First-principles data

fragmentation of adsorbed CH2CNC into CH2C and CN adspecies on Al-terminated RuAl(100) by rev-vdW-DF2 -> transition-state N–C bond length for the bond being broken 1.90 Å, absolute value of the transition-state imaginary frequency, frozen slab 339 1/cm, q$_{Bader}$(ads) at the TS -3.08 e, ZPE correction to E$_a$,fwd -0.10 eV
CH$_3$CH(C)NC(CH$_3$)NCH(CH)CH$_3$* fragmentation step giving CH$_3$CH(C)NC(CH$_3$)N* + CH$_3$CHCH* on an Co(0001) slab by rev-vdW-DF2 -> transition-state N–C bond length for the bond being broken 2.08 Å, absolute value of the transition-state imaginary frequency, frozen slab 334 1/cm, q$_{Bader}$(ads) at the TS -1.61 e, ZPE correction to E$_a$,fwd -0.13 eV
decomposition of adsorbed CH$_3$C(CH)NC to adsorbed CH$_3$CCH and adsorbed CN on Co/Si-terminated CoSi(100) by rev-vdW-DF2 -> transition-state N–C bond length for the bond being broken 2.06 Å, absolute value of the transition-state imaginary frequency, frozen slab 292 1/cm, q$_{Bader}$(ads) at the TS -1.92 e, ZPE correction to E$_a$,fwd -0.09 eV
CH$_3$C(N)NC* fragmentation step giving CH$_3$CN* + CN* on an Ir(111) slab by rev-vdW-DF2 -> transition-state N–C bond length for the bond being broken 2.03 Å, absolute value of the transition-state imaginary frequency, frozen slab 317 1/cm, q$_{Bader}$(ads) at the TS -0.63 e, ZPE correction to E$_a$,fwd -0.07 eV
CH$_3$CH(CH$_3$)NC(CH$_3$)NC(CH$_3$)$_2$O* fragmentation step giving CH$_3$CH(CH$_3$)NC(CH$_3$)N* + CH$_3$C(CH$_3$)O* on an Cu(111) slab by rev-vdW-DF2 -> transition-state N–C bond length for the bond being broken 2.08 Å, absolute value of the transition-state imaginary frequency, frozen slab 277 1/cm, q$_{Bader}$(ads) at the TS -0.99 e, ZPE correction to E$_a$,fwd -0.08 eV
reaction CH$_3$N(CH$_2$)CHC(CH$_2$)O* → CH$_3$NCHC(CH$_2$)O* + CH$_2$* on Ni-terminated δ-Ni$_2$Si(100) (axes b < a < c) by rev-vdW-DF2 -> transition-state N–C bond length for the bond being broken 1.98 Å, absolute value of the transition-state imaginary frequency, frozen slab 414 1/cm, q$_{Bader}$(ads) at the TS -1.43 e, ZPE correction to E$_a$,fwd -0.09 eV
the reaction CH3NC(CH3)(O)NCH3* → CH3NC(CH3)O* + CH3N* on Rh(111) by rev-vdW-DF2 -> transition-state N–C bond length for the bond being broken 2.08 Å, absolute value of the transition-state imaginary frequency, frozen slab 308 1/cm, q$_{Bader}$(ads) at the TS -0.81 e, ZPE correction to E$_a$,fwd -0.08 eV
CH$_2$NC_ad → CH$_2$_ad + CN_ad on NiSi(010) (Ni/Si-term., b < a < c) by rev-vdW-DF2 -> transition-state N–C bond length for the bond being broken 2.37 Å, absolute value of the transition-state imaginary frequency, frozen slab 195 1/cm, q$_{Bader}$(ads) at the TS -2.12 e, ZPE correction to E$_a$,fwd -0.12 eV
the reaction CH3N(C)CH2* → CH3NC* + CH2* on Al/Co-terminated CoAl(110) by rev-vdW-DF2 (remark: the program warned about an electronic state) -> transition-state N–C bond length for the bond being broken 1.96 Å, absolute value of the transition-state imaginary frequency, frozen slab 505 1/cm, q$_{Bader}$(ads) at the TS -1.12 e, ZPE correction to E$_a$,fwd -0.11 eV
decomposition of adsorbed CH$_3$NC(CH$_3$)NCH$_2$ to adsorbed CH$_3$CNCH$_3$ and adsorbed CH$_2$N on Al/Sc-terminated Al$_3$Sc(111) by rev-vdW-DF2 -> transition-state N–C bond length for the bond being broken 1.89 Å, absolute value of the transition-state imaginary frequency, frozen slab 347 1/cm, q$_{Bader}$(ads) at the TS -2.82 e, ZPE correction to E$_a$,fwd -0.08 eV
CHNC* fragmentation step giving CH* + CN* on an Ru(10$\bar{1}$1) slab by rev-vdW-DF2 -> transition-state N–C bond length for the bond being broken 1.83 Å, absolute value of the transition-state imaginary frequency, frozen slab 465 1/cm, q$_{Bader}$(ads) at the TS -1.05 e, ZPE correction to E$_a$,fwd -0.05 eV
the reaction CH3CH(CH3)NCHCNC(CH2)CH3* → CH3CH(CH3)NCHC* + CH3C(CH2)N* on Si-terminated NiSi2(111) by rev-vdW-DF2 -> transition-state N–C bond length for the bond being broken 1.99 Å, absolute value of the transition-state imaginary frequency, frozen slab 397 1/cm, q$_{Bader}$(ads) at the TS -2.41 e, ZPE correction to E$_a$,fwd -0.07 eV